DFT (r2SCAN) predicts that Cu5Ge2Se7 (space group C2) has a bare plasma frequency ωpl of 2.08 eV, a root mean square (RMS) electron velocity on the Fermi surface of 3.14 ×10⁵ m/s, a bulk resistivity × electron mean free path of 38.4 ×10⁻¹⁶ Ω m², a lowest Drude plasma frequency of 1.75 eV, a highest plasma frequency ωp in any direction of 2.27 eV and a ρλ product along the best axis of 32.3 ×10⁻¹⁶ Ω m².